{"formula": "TiRuNiAl", "sg": "P4mm", "case": "(110) surface, 8.6 Å film", "xc": "PET-OMat-S (machine-learned potential)", "surface energy σ [J m-2]": 1.89}
{"formula": "B20 cobalt monogermanide", "case": "(001) surface plane, 4.6 Å thick layer", "xc": "GGA-PBE", "remark": "doubtful: it includes the strain energy of another functional's geometry", "surface energy σ [J m-2]": 1.33}
{"formula": "CaGaPt", "sg": "Pnma, #62", "case": "(010) surface plane, 6.6 Å thick layer", "xc": "r²SCAN", "surface energy σ [J m-2]": 1.06}
{"formula": "FeB-type hafnium monosilicide", "case": "(001) surface plane, 13.0 Å thick layer", "xc": "GGA-PBEsol", "surface energy σ [J m-2]": 2.60}
{"formula": "face-centered cubic cadmium", "case": "(001) surface plane, 9.0 Å thick layer", "xc": "SevenNet-0 (machine-learned potential)", "surface energy σ [J m-2]": 0.38, "lab value": "Cd (phase not stated): mean surface energy 0.67 J/m² (573 K)"}
{"formula": "HfO₄Sn", "sg": "Cmmm, #65", "case": "(100) surface plane, 16.9 Å thick layer", "xc": "r²SCAN", "surface energy σ [J m-2]": 1.23}
{"formula": "A-type scandium oxide", "case": "(11-20) surface plane, 10.1 Å thick layer", "xc": "GGA-PBEsol", "surface energy σ [J m-2]": 1.62}
{"formula": "In₂Sb₂SeTe₅", "sg": "Cm, #8", "case": "(010) surface plane, 8.5 Å thick layer", "xc": "GGA-PBE", "surface energy σ [J m-2]": 0.10}